Computed values

CuIrO4 in I4_1md | r²SCAN | shortest Ir–O bond length 1.91 Å | shortest Cu–O bond length 1.92 Å
AgGaSiSe4 in I-4 | r²SCAN+rVV10 | shortest Si–Se bond length 2.29 Å | shortest Ga–Se bond length 2.42 Å | shortest Ag–Se bond length 2.63 Å
Rb3TlV2Cl9 in C2/m | r²SCAN+U+rVV10 | shortest V–Cl bond length 2.36 Å | shortest Tl–Cl bond length 3.03 Å | shortest Rb–Cl bond length 3.44 Å
HfZr4 in Imma | r²SCAN | d_NN(Zr–Zr) 2.84 Å | shortest Hf–Zr bond length 3.08 Å
Li4ReO5 in P-1 | r²SCAN | shortest Re–O bond length 1.85 Å | shortest Li–O bond length 2.00 Å
Na5LiO2Se in P4/mmm | r²SCAN | shortest Li–O bond length 1.77 Å | shortest Na–O bond length 2.30 Å | shortest Na–Se bond length 3.00 Å
Ba5Sn4 in C2/m | r²SCAN | d_NN(Sn–Sn) 2.97 Å | shortest Ba–Sn bond length 3.59 Å
CsBeVO4 in Pnma | r²SCAN | shortest Be–O bond length 1.62 Å | shortest V–O bond length 1.68 Å | shortest Cs–O bond length 3.15 Å
K5OCl in C2/c | r²SCAN+rVV10 | shortest K–O bond length 2.57 Å | shortest K–Cl bond length 3.23 Å
Sc3Mg7 in C2/m | r²SCAN | d_NN(Mg–Mg) 3.04 Å | shortest Sc–Mg bond length 3.05 Å
RbNa3Ca4Cl12 in Im-3 | r²SCAN+rVV10 | shortest Ca–Cl bond length 2.71 Å | shortest Na–Cl bond length 2.73 Å | shortest Rb–Cl bond length 3.63 Å
RaGdAgS3 in C2/m | r²SCAN+rVV10 | shortest Ag–S bond length 2.61 Å | shortest Gd–S bond length 2.77 Å | shortest Ra–S bond length 3.13 Å
Ca4UN4 in C2/m | r²SCAN | shortest U–N bond length 2.27 Å | shortest Ca–N bond length 2.40 Å
PbYF7 in P21 | r²SCAN | shortest Pb–F bond length 2.05 Å | shortest Y–F bond length 2.17 Å
Rb3Na2AuP2 in P6_3/mmc | r²SCAN+rVV10 | shortest Au–P bond length 2.38 Å | shortest Rb–Au bond length 3.12 Å | shortest Na–P bond length 3.15 Å | shortest Rb–P bond length 3.45 Å
NaTlW2O8 in P2/c | r²SCAN | shortest W–O bond length 1.73 Å | shortest Tl–O bond length 2.16 Å | shortest Na–O bond length 2.34 Å
CrPt3Cu2 in Cmmm | r²SCAN | shortest Pt–Cu bond length 2.64 Å | shortest Cr–Pt bond length 2.65 Å
Sc4IrZn2Ga in R-3m | r²SCAN | shortest Sc–Ir bond length 2.77 Å | shortest Sc–Zn bond length 2.80 Å | shortest Sc–Ga bond length 2.88 Å
InZr2Te4 in P2/m | r²SCAN+rVV10 | shortest Zr–Te bond length 2.91 Å | shortest In–Te bond length 3.30 Å
Hf7SiO16 in P-1 | r²SCAN | shortest Si–O bond length 1.73 Å | shortest Hf–O bond length 1.98 Å
Ti2Mn3Ge in R-3m | r²SCAN | d_NN(Mn–Mn) 2.45 Å | shortest Mn–Ge bond length 2.50 Å | shortest Ti–Ge bond length 2.88 Å
La5Y3As8 in R-3m | r²SCAN+rVV10 | shortest Y–As bond length 2.96 Å | shortest La–As bond length 3.02 Å
Y2In3Ga2 in Cmmm | r²SCAN | d_NN(Ga–Ga) 2.46 Å | shortest In–Ga bond length 2.69 Å | d_NN(In–In) 2.94 Å | shortest Y–Ga bond length 3.06 Å
La2SbTe in Pmmn | r²SCAN+rVV10 | shortest La–Sb bond length 3.19 Å | shortest La–Te bond length 3.25 Å
GdNpO4 in P4/mmm | r²SCAN+U | shortest Np–O bond length 2.28 Å | shortest Gd–O bond length 2.37 Å
Cu2NiTaO6 in P1 | r²SCAN+U | shortest Ta–O bond length 1.90 Å | shortest Cu–O bond length 1.93 Å | shortest Ni–O bond length 1.99 Å
Mg4Au2In5 in P2/m | r²SCAN | shortest Mg–Au bond length 2.76 Å | shortest Au–In bond length 2.87 Å | shortest Mg–In bond length 3.06 Å
Sr2Pd3InSn4 in P-4m2 | r²SCAN | shortest Pd–Sn bond length 2.65 Å | shortest In–Sn bond length 2.84 Å | shortest Sr–Sn bond length 3.48 Å
Ba6Sb3As in P2_1/c | r²SCAN+rVV10 | shortest Ba–As bond length 3.19 Å | shortest Ba–Sb bond length 3.36 Å
NiPtCrO6 in P-31c | r²SCAN+U | shortest Cr–O bond length 1.89 Å | shortest Pt–O bond length 1.97 Å | shortest Ni–O bond length 2.04 Å
C10H10Br2O2 in Cc | r²SCAN+rVV10 | shortest C–H bond length 1.09 Å | shortest C–O bond length 1.22 Å | d_NN(C–C) 1.34 Å | shortest C–Br bond length 1.88 Å
AuBi3 in P2_1/m | r²SCAN+rVV10 | shortest Au–Bi bond length 2.87 Å